DFT results

With r²SCAN, we obtain for an O atom (bonded to 3 In; 2.09 Å from the defect) at interstitial H (charge -1; as a hydroxyl; nearest metals In at 2.4 Å, In at 2.7 Å, In at 2.7 Å, In at 3.3 Å and In at 3.4 Å) in In-Zn-O in the amorphous phase (In:Zn at. ratio 2:1) (remark: such values missed their lab check; a learned potential made the glass; it may ionize in a larger cell; metals trap two of the electrons, and in HSE06 such forms are almost never as stable as charge +1) a ¹⁷O C_Q of 4.71 MHz and a ηQ of 0.79.
Calculations on an O atom (bonded to 2 In and 1 Ga; 2.65 Å from the defect) at interstitial H (charge +1; as a hydroxyl; nearest metals Ga at 2.3 Å, Ga at 2.4 Å, In at 2.8 Å, Ga at 3.0 Å and Ga at 3.0 Å) in In-Ga-O in the amorphous phase (In:Ga at. ratio 1:2) with HSE06 on r²SCAN geometries (remark: such values missed their lab check; a learned potential made the glass; the sign means little, as η is near 1) yield a ¹⁷O C_Q of 5.15 MHz.
With LAK on r²SCAN geometries, we obtain for an O atom (bonded to 2 In and 2 Zn; 2.26 Å from the defect) at interstitial H (charge -1; as a hydroxyl; nearest metals Zn at 2.5 Å, Zn at 2.7 Å, In at 2.8 Å, In at 2.8 Å and In at 2.9 Å) in In-Zn-O in the amorphous phase (In:Zn at. ratio 5:1) (remark: such values missed their lab check; a learned potential made the glass; it may ionize in a larger cell; metals trap two of the electrons, and in HSE06 such forms are almost never as stable as charge +1) a ¹⁷O C_Q of 3.90 MHz.
With LAK on r²SCAN geometries, we obtain for an O atom (bonded to 2 Ga and 1 Zn; 3.35 Å from the defect) at interstitial H (charge -1; as H on metal; nearest metals Zn at 1.7 Å, Ga at 2.0 Å, In at 2.2 Å, In at 2.3 Å and Zn at 2.9 Å) in amorphous In-Ga-Zn oxide (In:Ga:Zn = 2:3:1) (remark: such values missed their lab check; a learned potential made the glass; usually not the lowest form at this charge) a ¹⁷O C_Q of 4.30 MHz.
With LAK on r²SCAN geometries, we obtain for an O atom (bonded to 2 Ga and 1 Zn; 3.21 Å from the defect) at an O vacancy holding two H (charge 0; as two H on metals; the missing O was bonded to 3 Ga; nearest metals Ga at 1.9 Å, Ga at 2.1 Å, Ga at 2.6 Å, Ga at 3.0 Å and Ga at 3.4 Å) in Ga-Zn-O in the amorphous phase (Ga:Zn at. ratio 5:1) (remark: such values missed their lab check; a learned potential made the glass) a ¹⁷O C_Q of 4.89 MHz.
With r²SCAN, we obtain for an O atom (neighbours Ga at 1.80 Å (which has 3 O), Ga at 1.83 Å (4 O), Ga at 2.17 Å (5 O); 2.6 Å from the defect) at an O vacancy holding two H (charge 0; as two H on metals; the missing O was bonded to 3 Ga; nearest metals Ga at 1.8 Å, Ga at 1.9 Å, Ga at 2.0 Å, Ga at 2.8 Å and Ga at 3.2 Å) in amorphous Ga2O3 (remark: such values missed their lab check; a learned potential made the glass) a ¹⁷O C_Q of 5.81 MHz and a ηQ of 0.27.
Calculations on an O atom (bonded to 3 In; 2.97 Å from the defect) at an O vacancy (charge 0; the missing O was bonded to 2 In and 1 Ga; nearest metals Ga at 1.6 Å, In at 1.8 Å, In at 2.5 Å, In at 3.3 Å and In at 3.5 Å) in a-InGaZnO (In:Ga:Zn = 4:1:1) with HSE06 on r²SCAN geometries (remark: such values missed their lab check; a learned potential made the glass) yield a ¹⁷O C_Q of 5.12 MHz.
With LAK on r²SCAN geometries, we obtain for an O atom (bonded to 1 In and 2 Ga; to 2 In and 2 Ga without the defect; 3.34 Å from the defect) at an O vacancy holding one H (charge -1; as H on metal; the missing O was bonded to 1 In and 2 Ga; nearest metals Ga at 1.7 Å, Ga at 2.1 Å, Ga at 2.5 Å, In at 3.2 Å and In at 3.4 Å) in amorphous In-Ga-Zn oxide (In:Ga:Zn = 1:2:1) (remark: such values missed their lab check; a learned potential made the glass; metals trap two of the electrons, and in HSE06 such forms are almost never as stable as charge +1; includes a lasting rearrangement of the glass) a ¹⁷O C_Q of 4.41 MHz.
With r²SCAN, we obtain for an O atom (bonded to 1 In and 2 Ga; 2.78 Å from the defect) at an O vacancy holding one H (charge -1; as H on metal; the missing O was bonded to 1 In and 2 Ga; nearest metals Ga at 1.7 Å, In at 1.8 Å, Ga at 2.2 Å, Ga at 3.2 Å and Ga at 3.3 Å) in In-Ga-O in the amorphous phase (In:Ga at. ratio 1:5) (remark: such values missed their lab check; a learned potential made the glass; metals trap two of the electrons, and in HSE06 such forms are almost never as stable as charge +1) a ¹⁷O C_Q of 6.06 MHz and a ηQ of 0.26.
Calculations on an O atom (bonded to 3 Ga at 1.85 to 1.93 Å) in a-InGaZnO (In:Ga:Zn = 1:3:6) (melt-quench model no. 7, without defects) with r²SCAN (remark: such values missed their lab check; a learned potential made the glass) yield a ¹⁷O C_Q of 5.48 MHz and a ηQ of 0.37.
Calculations on an O atom (bonded to 1 In, 2 Ga and 1 Zn; 2.70 Å from the defect) at interstitial H (charge -1; as a hydroxyl; nearest metals Zn at 2.4 Å, Ga at 2.4 Å, In at 2.7 Å, Zn at 2.8 Å and Zn at 2.8 Å) in a-InGaZnO (In:Ga:Zn = 1:3:2) with HSE06 on r²SCAN geometries (remark: such values missed their lab check; a learned potential made the glass; metals trap two of the electrons, and in HSE06 such forms are almost never as stable as charge +1; the sign means little, as η is near 1) yield a ¹⁷O C_Q of 2.67 MHz.
Calculations on an O atom (bonded to 4 Zn at 1.93 to 2.03 Å) in In-Zn-O in the amorphous phase (In:Zn at. ratio 1:3) (melt-quench model no. 7, without defects) with HSE06 on r²SCAN geometries (remark: such values missed their lab check; a learned potential made the glass) yield a ¹⁷O C_Q of -2.14 MHz.
Calculations on an O atom (bonded to 1 In and 2 Ga at 1.81 to 2.18 Å) in In-Ga-O in the amorphous phase (In:Ga at. ratio 1:1) (melt-quench model no. 5, without defects) with HSE06 on r²SCAN geometries (remark: such values missed their lab check; a learned potential made the glass) yield a ¹⁷O C_Q of 4.80 MHz.
With LAK on r²SCAN geometries, we obtain for an O atom (bonded to 3 Ga and 1 Zn; 2.72 Å from the defect) at interstitial H (charge -1; as a hydroxyl; nearest metals Ga at 2.4 Å, Ga at 2.5 Å, In at 2.5 Å, Ga at 3.3 Å and Ga at 3.5 Å) in amorphous In-Ga-Zn oxide (In:Ga:Zn = 1:4:1) (remark: such values missed their lab check; a learned potential made the glass; the structure isn't a minimum in HSE06; metals trap two of the electrons, and in HSE06 such forms are almost never as stable as charge +1; includes a lasting rearrangement of the glass) a ¹⁷O C_Q of -1.64 MHz.
With r²SCAN, we obtain for an O atom (bonded to 1 Ga and 2 Zn; 2.81 Å from the defect) at interstitial H (charge -1; as a hydroxyl; nearest metals Zn at 2.4 Å, Zn at 2.4 Å, Zn at 2.7 Å, Zn at 2.9 Å and Ga at 3.3 Å) in amorphous Ga-Zn oxide (Ga:Zn = 1:2) (remark: such values missed their lab check; a learned potential made the glass; metals trap two of the electrons, and in HSE06 such forms are almost never as stable as charge +1; includes a lasting rearrangement of the glass) a ¹⁷O C_Q of 3.86 MHz and a ηQ of 0.43.
Calculations on an O atom (bonded to 1 In and 3 Zn; 3.10 Å from the defect) at interstitial H (charge -1; as H on metal; nearest metals In at 1.8 Å, Zn at 1.8 Å, Zn at 2.8 Å, Zn at 2.9 Å and Zn at 3.0 Å) in In-Zn-O in the amorphous phase (In:Zn at. ratio 1:5) with LAK on r²SCAN geometries (remark: such values missed their lab check; a learned potential made the glass; usually not the lowest form at this charge) yield a ¹⁷O C_Q of -1.97 MHz.